Computed values

BP in #216, interstitial helium at a coherent (111) twin boundary, a rotation twin, charge 0
functional: PBEsol on rescaled r2SCAN geometries (VASP)
remark: not checked against measurements
segregation energy (on the lowest site in the fault, negative if bound): -0.522 eV

AlSb in #216, antimony replacing aluminum at the intrinsic stacking fault on the (111) plane, charge 0
functional: HSE06 on r2SCAN geometries (VASP)
remark: not checked against measurements
segregation energy (on the site nearest the fault plane, negative if bound): -0.174 eV

ZnS in #216, phosphorus replacing sulfur at the intrinsic stacking fault on the (111) plane, charge -1
functional: HSE06 on r2SCAN geometries
remark: not checked against measurements
segregation energy (on the site nearest the fault plane, negative if bound, from the side of the polar fault on which the guest's energy is lower): 0.024 eV
segregation energy (on the lowest site near the fault, negative if bound, from the side of the polar fault on which the guest's energy is lower): 0.000 eV

ZrN in #225, scandium on a zirconium site at a coherent twin boundary on (111) passing through the cation plane
functional: RPBE on r2SCAN geometries
remark: not checked against measurements
segregation energy (on the site nearest the fault plane, negative if bound): 0.374 eV
segregation energy (on the lowest site near the fault, negative if bound): -0.037 eV

one nickel atom incorporated on the aluminum sublattice in the outermost plane of the aluminum-terminated (100) face of NiAl
functional: RPBE on rescaled rev-vdW-DF2 geometries
remark: the same calculation in rev-vdW-DF2 missed its lab check on pure metals
segregation energy (from the like site 5.7 Å deep, negative if this site is favored): -0.92 eV

CdSe in #186, substitutional In solute on the Cd site at the (0001) deformation fault (I2), charge +1
functional: HSE06 on r2SCAN geometries (VASP)
remark: not checked against measurements; uncertain by about 0.01 eV from the potential step across the fault
segregation energy (on the site nearest the fault plane, negative if bound, from the side of the polar fault on which the guest's energy is lower): 0.026 eV
segregation energy (on the lowest site near the fault, negative if bound, from the side of the polar fault on which the guest's energy is lower): -0.001 eV

HfN in Fm-3m, Zr on Hf's site at the coherent twin boundary through the cations on (111)
functional: PBEsol on r2SCAN geometries
remark: not checked against measurements; the reference site may not be converged
segregation energy (on the site nearest the fault plane, negative if bound): -0.039 eV

GaP in #216, interstitial lithium at a coherent (111) twin boundary, a rotation twin, charge +1
functional: HSE06 on r2SCAN geometries (VASP)
remark: not checked against measurements; a relaxation didn't converge; uncertain by about 0.005 eV from the potential step across the fault
segregation energy (on the lowest site in the fault, negative if bound, from the side of the polar fault on which the guest's energy is lower): -0.012 eV